Calculations on a neutral W vacancy in NbW<sub>2</sub>CN<sub>2</sub> (space group #187) (24-atom host supercell) with PBEsol yield a mean radial displacement of the defect's first coordination shell (positive outward) of 0.055 angstrom and a displacement d<sub>max</sub> of the most displaced host atom of 0.111 angstrom.

With PBEsol, we obtain for a neutral Mg vacancy in MgCdSn<sub>2</sub>O<sub>6</sub> (space group #146) (40-atom host supercell) a mean radial displacement of the defect's first coordination shell (positive outward) of 0.120 angstrom and a displacement d<sub>max</sub> of the most displaced host atom of 0.151 angstrom.